First-principles data

When interstitial Si (Siᵢ) in Mn5Si3-type Zr₅Si₃ is calculated with DFT-r2SCAN, the interstitial silicon binding energy is 0.63 eV, the effective volume of one added silicon atom is 13.5 Å³ and the change in total magnetic moment of the cell on adding one Si atom is 0.00 μB.
We ran the study of a defect in HSE06 (with r²SCAN's lattice and size correction) on interstitial Br in HoTa3O9 (space group P21/m) (remark: 4f levels left out) and found that its HSE06 donor charge transition level below the conduction band minimum is 2.08 eV, its acceptor transition level of the defect above the valence band maximum (HSE06) is 2.87 eV and its ionisation energy of the defect's deepest level with respect to the nearer band edge (HSE06) is 2.08 eV.
When Pb5ZrTi4O15 (space group Cmm2) is calculated with G0W0 with the Bethe-Salpeter equation (from r²SCAN), the calculated optical gap E_opt from G_0W_0 plus the Bethe-Salpeter equation is 3.23 eV and the calculated exciton binding energy included in the optical gap is 0.62 eV.
When ZnCdEu₂ (space group P4/mmm, No. 123) is calculated with r²SCAN+rVV10, the volume per atom is 27 A^3/atom.
When tetragonal zircon VBiO₄ (space group I4₁/amd, No. 141) is calculated with DD-r²SCANH with spin-orbit coupling, the difference between the lowest direct and fundamental band gaps (E_dir − Eg) in DD-r2SCANH is 0.00 eV.
When the (010) face of Sc₃GeSe₂ (space group Immm, No. 71) is calculated with DFT-r2SCAN, the surface formation energy is 0.7 J/m^2.
When 24R-SiC (space group R3m, No. 160) is calculated with DFT-HSE06, the ΔHf is -0.3 eV atom⁻¹. Measurements on SiC (3C, F-43m) find a formation enthalpy of -62.7 kJ/mol (298 K).
We ran the study of adsorption in HSE06 (starting from r²SCAN's structures) on the (001) surface of ThGeO4 (space group I41/a) and found that its HSE06 adsorption energy of CO is -0.29 eV.
We ran DFT-r2SCAN on the (001) face of Ni₄Hf₃Ge₄ (space group Immm, No. 71) (without spin polarization) and found that its surface formation energy is 1.9 J/m^2.
We ran DFT-r2SCAN on GaInAu₂O₄ (space group P3̄m1, No. 164) and found that its magnetization M is 0.0 Bohr magnetons per atom.
When the (201) face of La₄N₃F (space group Cmmm, No. 65) is calculated with DFT-r2SCAN, the WF is 2.1 eV.
We ran DFT-HSE06 on AlRbO₂ (space group Pbca, No. 61) and found that its calculated bandgap energy is 5.7 eV.
When CaB₂O₄(I) is calculated with DFT-r2SCAN, the Wulff shape elongation is 1.128, the flatness of the equilibrium crystal shape is 1.73, the largest {hkl} Wulff area fraction is 38 %, the ⟨γ⟩_Wulff is 0.65 J/m^2, the ΔEf (5 nm particle) is -2.848 eV atom⁻¹ and the ECS sphericity is 0.83.
When Hg4SeS3 (space group P-43m) is calculated with DFT-HSE06, the calculated bandgap energy is 0.2 eV.
When C₂N₂ (space group Pbca, No. 61) is calculated with DFT-r2SCAN, the volume per atom is 18 A^3/atom.
When MgIn2Te4 (space group I-4) is calculated with the study of doping limits (r²SCAN, against HSE06's band edges), the n-type pinning energy below the CBM is 0.36 eV, the p-type dopability limit above the valence band edge is 0.81 eV and the lesser of the p-type doping limit above EV and the n-type doping limit below EC is 0.36 eV.